Formula	Symmetry	System	Theory	Strain energy [meV per atom]	Mean in-plane stress (negative in compression) [GPa]
beta-As2Te3	R-3m	-1.6% biaxial strain in the (0001) plane	r2SCAN+rVV10	4.514	-1.610